DFT results

1. Si-terminated C49-TiSi2(021) surface with one Si atom of its top plane replaced by Mg, axes a < c < b: rev-vdW-DF2 (remark: the real surface would probably be partly covered by its own adatoms; metastable, as the impurity lies lower away from the site) vertical position of Mg above the clean surface's outermost atoms 0.58 Å, Mg off-centering distance 0.63 Å, Mg–Si nearest-neighbour distance 2.76 Å, Mg–Ti nearest-neighbour distance 3.01 Å, Bader net atomic charge Q(Mg) 0.94 e, maximum host-atom displacement 0.18 Å